Computed values

DFT-HSE06 run on Ba4Sn3VO12 [I4/mmm] finished: calculated Eg (with SOC) = 2.85 eV
DFT-HSE06 run on UAsSe4 [P2/m] finished: calculated min. direct gap = 1.71 eV
DFT-HSE06 run on K2NaO(NO2) [I4cm] finished: calculated bandgap = 1.85 eV
r2SCAN+rVV10 run on C15H9BrN2O3S [P-1] finished: effective mass mn* for electrons 10° away from [1−10] = 2.2 m_e, effective mass mn* for electrons 7° away from [110] = 12 m_e, conduction-band effective mass at 5° from the normal to the (001) plane = 25 m_e
DFT-r2SCAN run on YZr2 [Cmcm] finished: enthalpy of formation = 0.07 eV/atom
DFT-r2SCAN run on Sc4Pt2AgAu [R-3m] finished: partial DOS of Sc 3d states at EF per eV and Sc atom = 0.74, partial DOS of Pt 5d states at EF per eV and Pt atom = 0.22, partial DOS of Ag 4d states at EF per eV and Ag atom = 0.071, partial DOS of Au 5d states at EF per eV and Au atom = 0.13
r2SCAN+rVV10 run on LaPdTe [P-6m2] (remark: metallic, and in good metals electrons carry most of the heat) finished: bulk-to-shear modulus ratio = 2.26, longitudinal wave speed cL = 4.11 km s⁻¹, shear wave velocity = 2.17 km s⁻¹, mean sound velocity vm = 2.43 km s⁻¹, Debye temperature = 246 K, minimum lattice thermal conductivity κ_min = 0.55 W/m-K
DFT-r2SCAN run on AuTiS2 [R-3m] finished: ρ × λ (worst axis) = 18.4 ×10⁻¹⁶ Ω m²
r2SCAN+U run on RbFeMo2O8 [P-3] finished: effective hole mass parallel to the ab plane = 5.1 m_e
DFT-r2SCAN run on RhAu2Zn8 [C2/m] finished: main component Vzz of the EFG tensor at Rh = -5.33 ×10²¹ V/m², η of the EFG at Rh = 0.14
DFT-r2SCAN run on CdSO4·H2O [P21/c] finished: average atomic basin volume of cadmium from Bader analysis = 14.4 Å3, average atomic basin volume of hydrogen from Bader analysis = 1.5 Å3, average atomic basin volume of sulfur from Bader analysis = 3.5 Å3, average atomic basin volume of oxygen from Bader analysis = 15.4 Å3
DFT-r2SCAN run on Au8InSb2 [P-1] finished: partial DOS of Au 5d states at EF per eV and Au atom = 0.088, partial DOS of In 5s states at EF per eV and In atom = 0.14, partial DOS of In 5p states at EF per eV and In atom = 0.34, partial DOS of Sb 5s states at EF per eV and Sb atom = 0.083, partial DOS of Sb 5p states at EF per eV and Sb atom = 0.44